Computed values

## Zn3Hg2S4Te (space group Imm2)
mTASK results
calculated band gap: 1.0 eV

## V6RuCo (space group Pm-3)
BEEF-vdW results
formation energy: -0.2 eV per atom

## Mn3Cr5Fe3Si5 (space group R3m), -1.5% biaxial strain in the (0001) plane
PET-OMat-S (machine-learned potential) results
volume: 11 Å³ per atom

## PtVMoTe6 (space group Cm)
r²SCAN+rVV10 results
mean distance from the Te site to its 3 nearest neighbours: 2.713 Å

## K2ReF6 (potassium hexafluororhenate(IV)) (space group P-3m1)
SevenNet-0+D3(BJ) (machine-learned potential) results
shear modulus (Hill average): 13.19 GPa
Young's modulus (Hill average): 34.80 GPa
elastic constant C11: 56.78 GPa
elastic constant C12: 24.65 GPa
elastic constant C13: 21.53 GPa
elastic constant C33: 43.13 GPa

## SrPbSn2O6 (space group I-42m), +3% biaxial strain in the (100) plane
PBEsol results
hole mass (harmonic mean over directions): 1.150 m_e
median energy of the optical transitions: 6.228 eV
mean in-plane stress, positive in tension: 7.275 GPa

## Ga4N2PAs (space group P3m1), P3m1 order with 30% unlike pairs
optB88-vdW results
calculated band gap: 0.0 eV

## LaIrGa2 (space group Cmcm)
PBEsol results
bulk modulus: 104 GPa

## La4FeCuCo2Ge8 (space group Cm), -4.5% biaxial strain in the (001) plane
PET-OMAD-S (machine-learned potential) results
volume: 18 Å³ per atom

## BaSiO3 (space group R-3m), +1.5% biaxial strain in the (0001) plane
HSE06+BSE results
refractive index at 589 nm with excitons: 1.975
experiment: unstrained BaSiO3 (P212121): refractive index = 1.67

## In2Al5P3As4 (space group R3m)
SCAN results
electron effective mass: 0.34 electron masses

## C24H12B2N4S4 (space group P-1), at 1 GPa
r²SCAN+D3(BJ) results
remark: without LO-TO splitting
highest zone-center phonon: 3225 cm⁻¹

## MgK2SiSe4 (space group I-42m)
PET-OMat-S (machine-learned potential) results
remark: without LO-TO splitting
highest zone-center phonon: 414 cm⁻¹

## Ce2CuAgO2S2 (space group P21/m)
r2SCAN results
density of states within about 0.4 eV of the Fermi level: 0.745 states/eV per atom
spin polarisation near the Fermi level: 81.66 %
largest spin moment on one atom: 0.829 μB

## Fe8Co3Pt2Ni3 (space group Amm2), -1.6% biaxial strain in the (100) plane
r2SCAN results
magnetic moment: 1.9 μB per atom

## ordered Si0.125Ge0.875 (space group P-4m2), +1.5% uniaxial strain along [001]
GFN1-xTB (tight binding) results
volume: 24 Å³ per atom